Computed values

r2SCAN predicts that the Σ9 (114)[1-10] symmetric tilt grain boundary in bcc Mo (pulled along its normal at 0 K with the lateral lattice held, 36-site bicrystal 4.5 Å across at its narrowest with boundaries 14 Å apart, 520 eV cutoff, strain counted from the clean bicrystal's length) has a distance between the Mo-Mo neighbours that the load stretches most (at 0% strain) of 3.12 Å and a radius of the largest void, to the nearest nucleus (at 0% strain) of 2.1 Å.